| crystal | space group | case | functional | result |
|---|---|---|---|---|
| Zr₆CN₅ | C2/m, No. 12 | -2% uniaxial deformation along [010] | r²SCAN | longest distance from Zr to its first shell of neighbours 2.350 Å; mean transverse strain 0.495 % |
| LaZrAgN | Cmcm | - | r²SCAN | longest distance from Zr to its first shell of neighbours 2.282 Å |
| ZrNiGe | Pnma, No. 62 | +1% uniaxial deformation along [010] | r²SCAN | longest distance from Zr to its first shell of neighbours 3.462 Å; mean transverse strain -0.337 % |
| Zr2VN3 | Immm | - | GGA-PBEsol | longest distance from Zr to its first shell of neighbours 2.270 Å |
| Mg₂HfZrN₄ | P2/m, No. 10 | biaxially strained by +2% in the (001) plane | HSE | longest distance from Zr to its first shell of neighbours 2.227 Å; strain normal to the (001) plane -0.654 % |
| Zr6AlCrO2 | Amm2 | at 4 GPa | r²SCAN | longest distance from Zr to its first shell of neighbours 2.345 Å; change in volume -2.571 % |
| ZrS₃ | Cmcm, No. 63 | +0.5% uniaxial deformation along [001] | HSE06+D3 | longest distance from Zr to its first shell of neighbours 2.712 Å; mean transverse strain -0.121 % |